Calculated properties

r2SCAN predicts that Hf₂RhGa₂ (space group C2/m, No. 12) has a Hf 5d projected DOS at the Fermi level (states/eV per Hf atom) of 0.71, a Rh 4d projected DOS at the Fermi level (states/eV per Rh atom) of 0.34, a Ga 4s projected DOS at the Fermi level (states/eV per Ga atom) of 0.019 and a Ga 4p projected DOS at the Fermi level (states/eV per Ga atom) of 0.22.
r2SCAN gives Cu₃Sn₄ (space group C2/m, No. 12) a Cu 3d projected DOS at the Fermi level (states/eV per Cu atom) of 0.094, a Sn 5s projected DOS at the Fermi level (states/eV per Sn atom) of 0.10 and a Sn 5p projected DOS at the Fermi level (states/eV per Sn atom) of 0.34.
r2SCAN predicts that BaMg2In3 (space group P63/mmc) has a Ba 5d projected DOS at the Fermi level (states/eV per Ba atom) of 0.63, an In 5s projected DOS at the Fermi level (states/eV per In atom) of 0.093 and an In 5p projected DOS at the Fermi level (states/eV per In atom) of 0.64.
r2SCAN gives Y₄GaCBi (space group Cmcm, No. 63) an Y 4d projected DOS at the Fermi level (states/eV per Y atom) of 0.15, a Ga 4s projected DOS at the Fermi level (states/eV per Ga atom) of 0.006, a Ga 4p projected DOS at the Fermi level (states/eV per Ga atom) of 0.12, a C 2p projected DOS at the Fermi level (states/eV per C atom) of 0.019, a Bi 6s projected DOS at the Fermi level (states/eV per Bi atom) of 0.004 and a Bi 6p projected DOS at the Fermi level (states/eV per Bi atom) of 0.016.
r2SCAN predicts that SrZrPd₂ (space group P4/mmm, No. 123) has a Sr 4d projected DOS at the Fermi level (states/eV per Sr atom) of 0.47, a Zr 4d projected DOS at the Fermi level (states/eV per Zr atom) of 1.07 and a Pd 4d projected DOS at the Fermi level (states/eV per Pd atom) of 0.16.
r2SCAN gives NaSr₂OsO₆ (space group P2₁/c, No. 14) a Sr 4d projected DOS at the Fermi level (states/eV per Sr atom) of 0.042, an Os 5d projected DOS at the Fermi level (states/eV per Os atom) of 0.88 and an O 2p projected DOS at the Fermi level (states/eV per O atom) of 0.15.
r2SCAN gives CaRhPd₂B (space group P4/mmm, No. 123) a Ca 3d projected DOS at the Fermi level (states/eV per Ca atom) of 0.031, a Rh 4d projected DOS at the Fermi level (states/eV per Rh atom) of 0.089, a Pd 4d projected DOS at the Fermi level (states/eV per Pd atom) of 0.10 and a B 2p projected DOS at the Fermi level (states/eV per B atom) of 0.15.
r2SCAN+rVV10 predicts that Ba4Ge2Bi5 (space group P2/m) has a Ba 5d projected DOS at the Fermi level (states/eV per Ba atom) of 0.27, a Ge 4s projected DOS at the Fermi level (states/eV per Ge atom) of 0.087, a Ge 4p projected DOS at the Fermi level (states/eV per Ge atom) of 0.39, a Bi 6s projected DOS at the Fermi level (states/eV per Bi atom) of 0.032 and a Bi 6p projected DOS at the Fermi level (states/eV per Bi atom) of 0.47.
r2SCAN gives ScCo₁₂B₆ (space group R3̄m, No. 166) a Sc 3d projected DOS at the Fermi level (states/eV per Sc atom) of 0.36, a Co 3d projected DOS at the Fermi level (states/eV per Co atom) of 0.89 and a B 2p projected DOS at the Fermi level (states/eV per B atom) of 0.17.
r2SCAN predicts that LaMg₅Sn₂ (space group Immm, No. 71) has a La 5d projected DOS at the Fermi level (states/eV per La atom) of 1.15, a La 4f projected DOS at the Fermi level (states/eV per La atom) of 0.095, a Sn 5s projected DOS at the Fermi level (states/eV per Sn atom) of 0.043 and a Sn 5p projected DOS at the Fermi level (states/eV per Sn atom) of 0.12.
r2SCAN gives SrAu₄In₆ (space group I4̄2m, No. 121) a Sr 4d projected DOS at the Fermi level (states/eV per Sr atom) of 0.34, an Au 5d projected DOS at the Fermi level (states/eV per Au atom) of 0.099, an In 5s projected DOS at the Fermi level (states/eV per In atom) of 0.13 and an In 5p projected DOS at the Fermi level (states/eV per In atom) of 0.44.
r2SCAN gives ZrFeAs2 (space group P4/nmm) a Zr 4d projected DOS at the Fermi level (states/eV per Zr atom) of 0.72, a Fe 3d projected DOS at the Fermi level (states/eV per Fe atom) of 0.67, an As 4s projected DOS at the Fermi level (states/eV per As atom) of 0.023 and an As 4p projected DOS at the Fermi level (states/eV per As atom) of 0.12.
r2SCAN gives Sc₆CO₅ (space group C2/m, No. 12) a Sc 3d projected DOS at the Fermi level (states/eV per Sc atom) of 0.54, a C 2p projected DOS at the Fermi level (states/eV per C atom) of 0.046 and an O 2p projected DOS at the Fermi level (states/eV per O atom) of 0.050.
r2SCAN predicts that BaPd₅In₂ (space group Immm, No. 71) has a Ba 5d projected DOS at the Fermi level (states/eV per Ba atom) of 0.30, a Pd 4d projected DOS at the Fermi level (states/eV per Pd atom) of 0.18, an In 5s projected DOS at the Fermi level (states/eV per In atom) of 0.076 and an In 5p projected DOS at the Fermi level (states/eV per In atom) of 0.39.
r2SCAN predicts that Sc3FePd2 (space group P4/mmm) has a Sc 3d projected DOS at the Fermi level (states/eV per Sc atom) of 0.58, a Fe 3d projected DOS at the Fermi level (states/eV per Fe atom) of 1.58 and a Pd 4d projected DOS at the Fermi level (states/eV per Pd atom) of 0.14.
r2SCAN predicts that Hf₂InN (space group R3m, No. 160) has a Hf 5d projected DOS at the Fermi level (states/eV per Hf atom) of 0.53, an In 5s projected DOS at the Fermi level (states/eV per In atom) of 0.016, an In 5p projected DOS at the Fermi level (states/eV per In atom) of 0.15 and a N 2p projected DOS at the Fermi level (states/eV per N atom) of 0.050.
r2SCAN gives Ba₃BiRh₂O₉ (space group P3̄m1, No. 164) a Ba 5d projected DOS at the Fermi level (states/eV per Ba atom) of 0.044, a Bi 6s projected DOS at the Fermi level (states/eV per Bi atom) of 0.002, a Bi 6p projected DOS at the Fermi level (states/eV per Bi atom) of 0.010, a Rh 4d projected DOS at the Fermi level (states/eV per Rh atom) of 0.92 and an O 2p projected DOS at the Fermi level (states/eV per O atom) of 0.16.
r2SCAN predicts that LaMgIrSi2 (space group I-4m2) has a La 5d projected DOS at the Fermi level (states/eV per La atom) of 0.58, a La 4f projected DOS at the Fermi level (states/eV per La atom) of 0.052, an Ir 5d projected DOS at the Fermi level (states/eV per Ir atom) of 0.59 and a Si 3p projected DOS at the Fermi level (states/eV per Si atom) of 0.24.
r2SCAN predicts that La2Rh3AgSb4 (space group P-4m2) has a La 5d projected DOS at the Fermi level (states/eV per La atom) of 0.42, a La 4f projected DOS at the Fermi level (states/eV per La atom) of 0.099, a Rh 4d projected DOS at the Fermi level (states/eV per Rh atom) of 0.50, an Ag 4d projected DOS at the Fermi level (states/eV per Ag atom) of 0.064, a Sb 5s projected DOS at the Fermi level (states/eV per Sb atom) of 0.051 and a Sb 5p projected DOS at the Fermi level (states/eV per Sb atom) of 0.27.
r2SCAN predicts that Pa₂RhC₂ (space group I4/mmm, No. 139) has a Pa 6d projected DOS at the Fermi level (states/eV per Pa atom) of 0.37, a Pa 5f projected DOS at the Fermi level (states/eV per Pa atom) of 0.65, a Rh 4d projected DOS at the Fermi level (states/eV per Rh atom) of 0.18 and a C 2p projected DOS at the Fermi level (states/eV per C atom) of 0.074.
r2SCAN gives Co₂FeSi (space group Fm3̄m, No. 225) a Co 3d projected DOS at the Fermi level (states/eV per Co atom) of 0.099, a Fe 3d projected DOS at the Fermi level (states/eV per Fe atom) of 0.14 and a Si 3p projected DOS at the Fermi level (states/eV per Si atom) of 0.19.
r2SCAN predicts that VCrB (space group Cmcm) has a V 3d projected DOS at the Fermi level (states/eV per V atom) of 0.32, a Cr 3d projected DOS at the Fermi level (states/eV per Cr atom) of 0.13 and a B 2p projected DOS at the Fermi level (states/eV per B atom) of 0.022.
r2SCAN predicts that CaCu₄Ge₂ (space group R3̄m, No. 166) has a Ca 3d projected DOS at the Fermi level (states/eV per Ca atom) of 0.19, a Cu 3d projected DOS at the Fermi level (states/eV per Cu atom) of 0.12, a Ge 4s projected DOS at the Fermi level (states/eV per Ge atom) of 0.027 and a Ge 4p projected DOS at the Fermi level (states/eV per Ge atom) of 0.48.
r2SCAN predicts that CoRu3 (space group P-6m2) has a Co 3d projected DOS at the Fermi level (states/eV per Co atom) of 0.89 and a Ru 4d projected DOS at the Fermi level (states/eV per Ru atom) of 0.69.
r2SCAN gives Sr₂SnSi₂ (space group Cmmm, No. 65) a Sr 4d projected DOS at the Fermi level (states/eV per Sr atom) of 0.25, a Sn 5s projected DOS at the Fermi level (states/eV per Sn atom) of 0.070, a Sn 5p projected DOS at the Fermi level (states/eV per Sn atom) of 0.34 and a Si 3p projected DOS at the Fermi level (states/eV per Si atom) of 0.23.
r2SCAN predicts that CaScNi₁₀ (space group Pmmm, No. 47) has a Ca 3d projected DOS at the Fermi level (states/eV per Ca atom) of 0.15, a Sc 3d projected DOS at the Fermi level (states/eV per Sc atom) of 0.27 and a Ni 3d projected DOS at the Fermi level (states/eV per Ni atom) of 0.74.
r2SCAN predicts that MgPd₄Ag (space group C2/m, No. 12) has a Pd 4d projected DOS at the Fermi level (states/eV per Pd atom) of 0.48 and an Ag 4d projected DOS at the Fermi level (states/eV per Ag atom) of 0.073.
r2SCAN predicts that HoCuGe (space group P63mc) has a Ho 5d projected DOS at the Fermi level (states/eV per Ho atom) of 0.24, a Cu 3d projected DOS at the Fermi level (states/eV per Cu atom) of 0.052, a Ge 4s projected DOS at the Fermi level (states/eV per Ge atom) of 0.003 and a Ge 4p projected DOS at the Fermi level (states/eV per Ge atom) of 0.074.
r2SCAN predicts that Y₂RhIr₃ (space group R3̄m, No. 166) has an Y 4d projected DOS at the Fermi level (states/eV per Y atom) of 0.39, a Rh 4d projected DOS at the Fermi level (states/eV per Rh atom) of 0.38 and an Ir 5d projected DOS at the Fermi level (states/eV per Ir atom) of 0.56.
r2SCAN predicts that CaMgGa (space group Pmmn, No. 59) has a Ca 3d projected DOS at the Fermi level (states/eV per Ca atom) of 0.32, a Ga 4s projected DOS at the Fermi level (states/eV per Ga atom) of 0.015 and a Ga 4p projected DOS at the Fermi level (states/eV per Ga atom) of 0.77.
r2SCAN+rVV10 predicts that LiSnN (space group C2/m, No. 12) has a Sn 5s projected DOS at the Fermi level (states/eV per Sn atom) of 0.038, a Sn 5p projected DOS at the Fermi level (states/eV per Sn atom) of 0.034 and a N 2p projected DOS at the Fermi level (states/eV per N atom) of 0.024.
r2SCAN+rVV10 predicts that Y₃CTe₂ (space group C2/c, No. 15) has an Y 4d projected DOS at the Fermi level (states/eV per Y atom) of 0.62, a C 2p projected DOS at the Fermi level (states/eV per C atom) of 0.098, a Te 5s projected DOS at the Fermi level (states/eV per Te atom) of 0.005 and a Te 5p projected DOS at the Fermi level (states/eV per Te atom) of 0.075.